Calculations on an O atom (bonded to 1 In, 1 Ga and 1 Zn; 3.67 Å from the defect) at interstitial H (charge -1; as a hydroxyl; nearest metals Ga at 2.4 Å, Zn at 2.6 Å, In at 2.8 Å, Zn at 3.3 Å and Zn at 3.4 Å) in underdense amorphous InGaZnO₄ of density 4.75 g/cm³ with HSE06 on r2SCAN geometries (remark: such values missed their lab check; a learned potential made the glass; metals trap two of the electrons, and in HSE06 such forms are almost never as stable as charge +1; includes a lasting rearrangement of the glass) yield a quadrupole coupling C_Q of ¹⁷O of 4.91 MHz. With hybrid DFT (HSE06), we obtain for interstitial Co in monoclinic HfO2 (P21/c) (charge +2, spin 1/2, about Ci symmetry, nucleus: O with 4 Hf at 2.16 to 2.27 Å, 2.61 Å from the atom with the most spin, mean of 2 alike) a principal ¹⁷O hyperfine value (smallest in size) of -11.6 MHz, a principal ¹⁷O hyperfine value (middle in size) of -11.7 MHz, a principal ¹⁷O hyperfine value (largest in size) of -24.4 MHz and a core-polarization part of the isotropic ¹⁷O hyperfine coupling of 3.01 MHz. Calculations on the etch reaction HfF4(s) + CH3OH(g) → HfF3(OCH3)(g) + HF(g) of bulk HfF₄ crystal (C2/c) with RPBE//r2SCAN+rVV10 (remark: only r2SCAN+rVV10 has a lab check's verdict) yield an overall reaction energy per atom removed of 0.90 eV. With r2SCAN+rVV10//rev-vdW-DF2, we obtain for the reaction H2* → 2 H* on Si-terminated tetragonal MoSi2(112) precovered with 16.9 Si per nm² (slab area 1.24 × 10⁻¹⁴ cm² per cell) (remark: the same calculation in rev-vdW-DF2 missed its lab check on clean surfaces' barriers; the layer has a lower arrangement that the search missed; the surface itself rearranges; counts from the reactant's rearranged layer) an energy of the transition state relative to the gas-phase reactant of 0.69 eV and an energy of the transition state less that on the clean surface, both relative to the gas of 0.08 eV. With r2SCAN+rVV10, we obtain for a short-circuited Ru(0001)/Hf₀.₅Zr₀.₅O₂(111)/Ru(0001) capacitor with a polar Pca2_1 film (6 cation planes thick, ordered alloy, hcp Ru strained to fit the film, abrupt single-domain model, polarization counted from cubic fluorite, polarized from bottom to top, with one added H atom in the bottom electrode, one per 45 Å², neutral cell, planes counted from the interface that the polarization points away from) (remark: not checked against measurements) a density of states at the Fermi level in cation plane 1 of 0.071 per eV per cation, a density of states at the Fermi level in cation plane 2 of 0.0042 per eV per cation, a density of states at the Fermi level in cation plane 3 of 0.00021 per eV per cation, a density of states at the Fermi level in cation plane 4 of 0.00035 per eV per cation, a density of states at the Fermi level in cation plane 5 of 0.0063 per eV per cation and a density of states at the Fermi level in cation plane 6 of 0.12 per eV per cation. With PBEsol + Boltzmann transport, we obtain for fcc Cu(110) with one adsorbed N atom per cell (108 Å² surface cell) (remark: the same calculation in r2SCAN missed its lab check) a diffuseness 1 - p of electron scattering (share of drift momentum lost, 0 if specular) of 0.514, an added resistivity times thickness per surface of a thick film (averaged over current directions) of 6.74 μΩ cm nm, an added resistivity times thickness per surface of a thick film (current along [1-10]) of 6.02 μΩ cm nm, an added resistivity times thickness per surface of a thick film (current along [001]) of 7.46 μΩ cm nm, a diffuse-scattering cross-section per defect of 43.7 Å² and a rise in resistivity times thickness over the clean surface's, scaled to one defect per nm² of 5.72 μΩ cm nm. Calculations on C replacing O, plus added F, near the interface of an amorphous Al₂O₃ layer on amorphous InGaZnO₄ (1.2 Å into the a-InGaZnO₄ from interface 1) with hybrid DFT (HSE06) (remark: one site in one model; this method missed its lab check) yield an isotropic C-13 hyperfine coupling of the atom with the most spin (charge state +2) of 93.0 MHz. With rev-vdW-DF2//r2SCAN+rVV10, we obtain for the reaction In* + 3 HCOOH(g) → In vacancy holding 3 H + In(HCOO)3(g) at a top In atom (originally bonded to 5 O) on clean In₂O₃(111) slab with the bixbyite structure (periodic surface cell, 1.78 nm² in area) (remark: r2SCAN+rVV10 missed its lab check on which materials etch; the last uptake includes an O atom's return to its site) an overall reaction energy per atom removed of -0.78 eV.